With LAK, we obtain for Sc<sub>2</sub>Au<sub>2</sub>Cd<sub>3</sub> in R-3m a calculated band gap of 0.00 eV.
Calculations on ordered Cd<sub>0.5</sub>Hg<sub>0.5</sub>Se<sub>0.5</sub>Te<sub>0.5</sub> in Pmm2 (+3% biaxial strain in the (010) plane, other dimensions held) with HSE06 yield a calculated band gap of 0.28 eV.
Calculations on Ba4PBiO in I4mm with PBEsol yield a hole mass (harmonic mean over directions) of 0.222 m_e.
Calculations on SrAg<sub>2</sub>Te<sub>2</sub> in P-3m1 with HISS (remark: doubtful: the cell is unstable against strain in DFT) yield a bulk modulus of 42 GPa.
With r²SCAN, we obtain for SrMnSb2 in P4/nmm a calculated band gap of 0.00 eV.
With PET-OMAD-S+D3(BJ) (machine-learned potential), we obtain for ordered NaIn<sub>0.5</sub>Ga<sub>0.5</sub>Se<sub>2</sub> in I-4 (remark: doubtful: it relaxed to a cell whose proportions differ from the given one's by over 8%) a volume of 25.9 Å³/atom.
Calculations on iron distannide in Fmmm with PBEsol yield a formation energy of -0.08 eV/atom.
With HSE06@PBE, we obtain for ordered In<sub>0.75</sub>Ga<sub>0.125</sub>Al<sub>0.125</sub>N in P3m1 (-1.2% biaxial strain in the (0001) plane) a calculated band gap of 1.29 eV.
Calculations on Li<sub>3</sub>MgRu<sub>4</sub>Zn<sub>4</sub> in Cm with BLYP yield a density of states within about 0.4 eV of the Fermi level of 0.506 states/eV per atom.
With PBEsol, we obtain for Bi<sub>2</sub>YInO<sub>6</sub> in Pc (+1.2% biaxial strain in the (001) plane) an energy relative to the unstrained cell of 2.308 meV/atom and a mean in-plane stress, positive in tension of 2.228 GPa.
With SCAN+rVV10, we obtain for AuAg2SnBi in P3m1 (on the lattice of AuIn2SnBi) a reflectance at 589 nm of 75.61 %, a refractive index at 589 nm of 1.563, an extinction coefficient at 589 nm of 4.366, a refractive index at 193 nm of 0.732 and an extinction coefficient at 193 nm of 1.440.
Calculations on SnCdTeSe in P4/mmm with r²SCAN yield a formation energy of -0.38 eV/atom.
With MS-B86bl, we obtain for C10H9BrN2O in P-1 an electron effective mass of 3.55 m_e.
With PBEsol+DMFT, we obtain for HfMn2As2 in I4/mmm (+1% biaxial strain in the (110) plane) a largest lasting moment of a d shell in the paramagnet of 0.493 μB, a largest instantaneous moment of a d shell of 1.953 μB and a mass enhancement of the quasiparticles of 1.517.
With SevenNet-l3i5 (machine-learned potential), we obtain for Co<sub>5</sub>PdNi<sub>2</sub> in R3m a bulk modulus of 175 GPa.
Calculations on Co<sub>2</sub>LiSi in Fm-3m with r²SCAN yield a bulk modulus of 192 GPa.
With v2-sregTM, we obtain for Fe<sub>3</sub>Ir<sub>2</sub>Ni<sub>5</sub> in P3m1 (+3% uniaxial strain along [0001]) a density of states within about 0.2 eV of the Fermi level of 1.163 states/eV per atom, a spin polarisation near the Fermi level of -29.73 % and a largest spin moment on one atom of 2.656 μB.
With r²SCAN, we obtain for K<sub>2</sub>NaTa<sub>3</sub>O<sub>9</sub> in P-3m1 (-1.6% biaxial strain in the (0001) plane) an energy relative to the unstrained cell of 7.853 meV/atom and a mean in-plane stress, positive in tension of -6.072 GPa.
With HSE06, we obtain for Pd<sub>2</sub>CdAuZn in Cmcm a calculated band gap of 0.00 eV.
Calculations on KYHfTiO<sub>6</sub> in F-43m with PBEsol yield a volume of 12.4 Å³/atom.
With PBEsol, we obtain for Nb3CrAl2Ge2 in P3m1 (remark: not the ground state) a bulk modulus of 150 GPa.
Calculations on Fr4CdP2 in R-3m with PET-MAD-S 1.6 (machine-learned potential) yield an elastic constant C44 of 2.01 GPa, a Poisson's ratio (Hill average) of 0.386, a longitudinal speed of sound in a polycrystal of 1.994 km/s, a transverse speed of sound in a polycrystal of 0.861 km/s and an elastic Debye temperature of 80.92 K.
Calculations on Sn<sub>3</sub>Bi<sub>2</sub>Se<sub>3</sub>Te<sub>3</sub> in C2/m with r²SCAN yield a calculated band gap of 0.00 eV.
With PET-OMat-S (machine-learned potential), we obtain for Au<sub>7</sub>Ge in Fm-3m a lowest optical phonon at the zone centre (negative if imaginary) of -30.48 cm⁻¹.